Calculated properties

r²SCAN predicts that PbHfO₃ (Ima2, no. 46) (shear strain of +3% between the [001] and [010] directions) has an electron effective mass m* of 0.42 m_0.
r²SCAN gives Ge₂Nb₂O₇ (C2/m, no. 12) (remark: doubtful) an electron effective mass m* of 0.97 m_0.
r²SCAN gives BeAg₂SiTe₄ (I4̄2m, no. 121) an electron effective mass m* of 0.28 m_0.
HISS predicts that Mg₂V₂O₇ (P1̄, no. 2) (-0.5% uniaxial strain parallel to [010]) (remark: doubtful) has an electron effective mass m* of 4.85 m_0.
In the lab, P (black phosphorus, Cmce) at ambient pressure shows an electron mass of 0.38 m_e (single crystal, cyclotron mass, field perpendicular to ab plane, 10.4 meV, cyclotron resonance). SCAN+rVV10 gives P (R-3m) (at 6 GPa) an electron effective mass m* of 0.21 m_0.
GLLB-SC gives Mg₂CdI₆ (C2/m, no. 12) an electron effective mass m* of 1.04 m_0.
r2SCAN+D3(BJ) predicts that C₁₂H₄P₂Se₂ (P1̄, no. 2) (remark: doubtful) has an electron effective mass m* of 1.64 m_0.
HSE06+D3(BJ) gives CH₃F (P2₁/c, no. 14) (2 GPa) (remark: doubtful: the cells may differ in a second way, such as a distortion that only some of them made, so their differences needn't come from the stated change) an electron effective mass m* of 0.99 m_0.
r2SCAN+SOC predicts that Li3YAs2 (P-3m1) has an electron effective mass m* of 0.33 m_0.
SCAN predicts that CsO₃Cl (R3m, no. 160) has an electron effective mass m* of 1.38 m_0.
rVV10 predicts that C₅FeO₅ (C2/c, no. 15) (-2.4% isotropic strain within the (100) plane) has an electron effective mass m* of 4.38 m_0.
HSEsol gives PbZn₂O₃ (Immm, no. 71) an electron effective mass m* of 0.81 m_0.
Measurements on unstrained Kr (solid, Fm-3m) find an electron mass of 0.5 m_e (from Wannier series of methyl iodide impurity, impurity absorption spectra). r2SCAN+D3(BJ) gives Kr (P6₃/mmc, no. 194) (+1% uniaxial strain parallel to [11̄00]) an electron effective mass m* of 0.47 m_0.
r²SCAN gives MgPb₂SeTe₂ (Immm, no. 71) an electron effective mass m* of 0.26 m_0.
r²SCAN gives HfZr₂Pt₄Bi₄ (I4̄2m, no. 121) an electron effective mass m* of 0.21 m_0.
r²SCAN gives LiLa₂FeO₆ (R3̄, no. 148) (remark: not the ground state) an electron effective mass m* of 1.50 m_0.
r2SCAN+rVV10 predicts that Na₂AsGeH (P2₁/m, no. 11) has an electron effective mass m* of 0.41 m_0.
TASK gives SiTe (Cmc2₁, no. 36) (-0.75% uniaxial strain parallel to [001]) (remark: doubtful) an electron effective mass m* of 0.55 m_0.
r2SCAN+D3(BJ) gives HfSn₃S₆Se₂ (P3m1, no. 156) an electron effective mass m* of 0.48 m_0.
r²SCAN gives Ca3CdS4 (Pmmm) an electron effective mass m* of 0.29 m_0.
rVV10 predicts that C₆H₁₀S₆ (C2, no. 5) (6 GPa) has an electron effective mass m* of 1.44 m_0.
LDA gives GeBr₄ (I4̄2m, no. 121) (6 GPa) an electron effective mass m* of 0.64 m_0.
PBEsol predicts that CaPb₃Ge₂O₈ (C2, no. 5) (-0.5% uniaxial strain parallel to [010]) has an electron effective mass m* of 1.26 m_0.
PBEsol predicts that BaB₂PbO₆ (R3̄, no. 148) has an electron effective mass m* of 0.83 m_0.